reaction Rh(C2H4)2(acac)* → Rh(CH3C(O)CHC(CH2)O)(C2H4)2* + H* on Rh(211) precovered with 1.7 acac per nm², 1.78 nm² cell, acac: acetylacetonate
functional: RPBE//rev-vdW-DF2
remark: it binds differently on the clean surface
transition-state energy relative to that on the clean surface, both referenced to the gas phase: 2.28 eV

Q³ α-cristobalite SiO₂(101) surface (4.9 SiOH nm⁻²), band of the O-H stretch of weakly hydrogen-bonded OH bonded to Si (one mode per cell) at the reacting site after the step O-SiMe3* + SiH2Cl2 → O-SiH2Cl* + SiMe3Cl (earlier: SiMe3(NMe2) binds at O-H and loses NMe2 as HNMe2), 1.6 nm² cell
functional: rev-vdW-DF2
remark: not checked against measurements; the product may have lower forms
surface-normal component of the infrared intensity per cell: 83 km/mol

CH₃N(CH)CH₂ adspecies on the Al termination of Ni₂Al₃(101̄1)
functional: rev-vdW-DF2
net atoms-in-molecules (AIM) charge of the adsorbate: -2.24 e
ΔΦ upon adsorption (1 adsorbate per 1.21 nm²): -0.35 eV
highest adsorbate normal-mode frequency (harmonic approximation): 3015 cm-1

Ir(hfac)(CO)2 adsorbed on Ir(111) precovered with 15.5 Zn per nm², 1.61 nm² cell, hfac: hexafluoroacetylacetonate
functional: rev-vdW-DF2
nearest surface Zn distance from adsorbate Ir: 2.87 angstrom
nearest surface Zn distance from adsorbate O: 2.06 angstrom
maximum Ir-C bond length within the adsorbate: 2.16 angstrom
maximum C-O bond length within the adsorbate: 1.49 angstrom
iridium–oxygen bond length in the adsorbate: 2.09 angstrom
max. C-C bond length (adsorbate): 1.53 angstrom

gaseous GeH(CF3), name: hydrido(trifluoromethyl)germanium
functional: G0W0@ωB97X-D3(BJ)//ωB97X-D3(BJ)
binding energy of the occupied level numbered 7 from the HOMO, degenerate sets counted once: 19.7 eV
binding energy of the occupied level numbered 8 from the HOMO, degenerate sets counted once: 19.8 eV

NiCl2(10-14), ligand transfer Cl* + BBr3 → Br* + BClBr2, which hands Br to a top Ni atom (originally bonded to 5 Cl), 1.44 nm² cell
functional: HSE06-D3(BJ)//r²SCAN+rVV10
remark: r2SCAN+rVV10 missed its lab check on barriers; a lower path may exist; the saddle may be that of another motion
activation energy from the adsorbed state: 1.54 eV
transition state energy with respect to the separated reactants: 0.59 eV
backward barrier from an intermediate: 1.42 eV
overall activation energy with desorption included, taken as the largest climb from any state to a later one: 1.54 eV

amorphous Ga-Zn-O with Ga:Zn = 1:1, Ga atom (bonded to 4 O; 3.75 Å from the defect) at an O vacancy (charge +2; the missing O was bonded to 4 Zn; nearest metals Zn at 2.3 Å, Zn at 2.5 Å, Zn at 2.7 Å, Zn at 2.7 Å and Ga at 3.3 Å)
functional: HSE06 on r²SCAN geometries
remark: such values missed their lab check; a learned potential made the glass
quadrupole interaction constant C_Q of the ⁷¹Ga nucleus: 21.7 MHz

1T-HfS2 in P-3m1, Cd on Hf's site
functional: DFT-HSE06
remark: a further charge may be stable
most positive stable charge: 0.00 e
lowest stable defect charge state: -2 e

parallel bilayer of GaSe-type AlTe in AbbA BccB stacking, sites lettered from the bottom, anions in capitals
functional: rev-vdW-DF2
remark: not checked against measurements
change in electrostatic potential from the bottom vacuum to the top vacuum: -26.3 mV
rigid-layer shear (C) mode frequency: 13.7 cm-1
rigid-layer LBM frequency: 24.5 cm-1
mean on-site electrostatic potential of the top layer with respect to that of the bottom layer: -28.9 mV

gas-phase addition MoO2(acac)2 + SiH2Cl2 → MoO(SiH2ClO)(acac)2Cl, acac: acetylacetonate
functional: ωB97X-V
Hirshfeld charge on Mo in the product: 0.97 e
Hirshfeld charge on Si in the product: 0.40 e

TiSi₂ in Cmcm, interstitial tungsten
functional: optB86b-vdW on r²SCAN geometries
remark: not checked against measurements
solution energy of W relative to bulk W: 4.25 eV

rhombohedral LaAlO₃, substitutional boron on the lanthanum site
functional: r²SCAN with HSE06 band edges
lowest stable defect charge state: -2 e